## O-deficient site (V_O) with added F close to the a-HfO2/a-InGaZnO4 interface, at a depth of 5.7 Å in amorphous HfO2 from interface 1
r2SCAN results
remark: one site in one model; shallow levels aren't counted
stable charge across the gap of amorphous InGaZnO4: 1 e

## O vacancy with added F near the amorphous SiO2/amorphous InGaZnO4 interface (model 2), at a depth of 0.4 Å in amorphous SiO2 from interface 1
r2SCAN results
remark: one site in one model; shallow levels aren't counted; includes a wider rearrangement of the stack
stable charge across the gap of amorphous InGaZnO4: 1 e

## O vacancy with extra H and F, near the a-Al2O3/a-InGaZnO4 interface, at a depth of 0.4 Å in amorphous Al2O3 from interface 2
r2SCAN results
remark: one site in one model; shallow levels aren't counted
stable charge across the gap of amorphous InGaZnO4: 2 e